{"formula": "TlPr₃", "sg": "Pm3̄m, #221", "xc": "r2SCAN", "avg. Bader vol. (Pr) [Å³]": 28.6, "avg. Bader vol. (Tl) [Å³]": 41.4}